Simulation summary

[HSE] MgZnO2 [#123], (110) facet, slab thickness = 4.3 Å: electron affinity = 2.93 eV
[RPBE] Cd3SSe2 [#164], (11-20) facet, slab thickness = 3.9 Å: electron affinity = 3.91 eV
[HSE06@PBE] magnesium metasilicate (MgSiO3), (100) slab, thickness t ≈ 10 Å (ordered-cell indices), Sn substitution at the outermost Si sites: electron affinity = 3.63 eV
[PBE+D3(BJ)] Sb2Te3 [Pnma], sheet, 2 layers: electron affinity = 4.07 eV